Ir2WTi3 in P4/mmm by DFT-r2SCAN -> DOS near E_F (about ±0.2 eV) 0.614 states/eV per atom
InTi, (001) thin film, thickness ≈ 10 Å, indexed as {10-10} in the underlying hexagonal cell by DFT-r2SCAN (remark: doubtful: the cells may be in different spin or electronic states, so their differences needn't come from the stated change) -> DOS near E_F (about ±0.2 eV) 1.339 states/eV per atom
BaPtGa in P213, (001) surface, 6.8 Å film by TM -> DOS near E_F (about ±0.2 eV) 0.419 states/eV per atom
Ti2HfN(100) surface in Cmmm, 11.4 Å thick by r2SCAN+SOC -> DOS near E_F (about ±0.2 eV) 0.667 states/eV per atom
Ag2BaGe2, (100) thin film, about 9 Å thick, with gold in place of the outermost silver by optPBE-vdW (remark: doubtful) -> DOS near E_F (about ±0.2 eV) 0.528 states/eV per atom
ZrNiAuAl in P-3m1, (10-10) surface, 11.0 Å film by r2SCAN+SOC -> DOS near E_F (about ±0.2 eV) 0.594 states/eV per atom
CuMg2Ca2(11-20) surface in R-3m, 7.8 Å thick by DFT-r2SCAN -> DOS near E_F (about ±0.2 eV) 0.786 states/eV per atom
CuScB(100) surface in Cmcm, 5.1 Å thick by DFT-PBEsol (remark: doubtful) -> DOS near E_F (about ±0.2 eV) 0.602 states/eV per atom
Hf2VTe6 in C2/m, sheet, 2 layers by r2SCAN+D3(BJ) (remark: doubtful) -> DOS near E_F (about ±0.2 eV) 0.337 states/eV per atom
Sn2Au2CuAg(110) surface in Cmme, 8.0 Å thick by vdW-DF-C09 -> DOS near E_F (about ±0.2 eV) 0.403 states/eV per atom
Pt5Cr in P4/mmm by MS1 -> DOS near E_F (about ±0.2 eV) 1.155 states/eV per atom, spin polarization near E_F 8.58 %, largest on-site spin moment 1.189 μB
SnAuNi2(101) surface in I4/mmm, 8.8 Å thick by DFT-PBEsol -> DOS near E_F (about ±0.2 eV) 0.585 states/eV per atom
Ni3V2 in Cmcm by DFT-r2SCAN -> DOS near E_F (about ±0.2 eV) 0.827 states/eV per atom, spin polarization near E_F 6.16 %, largest on-site spin moment 0.735 μB
Al3MnSc3Si2(10-10) surface in P-62m, 11.4 Å thick by DFT-r2SCAN (remark: not the ground state) -> DOS near E_F (about ±0.2 eV) 0.482 states/eV per atom, spin polarization near E_F -51.63 %, largest on-site spin moment 2.975 μB
BiPd2Ca2(100) surface in C2/c, 19.4 Å thick by vdW-DF3-opt1 -> DOS near E_F (about ±0.2 eV) 0.348 states/eV per atom
PdNiCu2 in R-3m, (11-20) surface, 7.8 Å film by AM05 -> DOS near E_F (about ±0.2 eV) 0.977 states/eV per atom, spin polarization near E_F -44.85 %, largest on-site spin moment 0.532 μB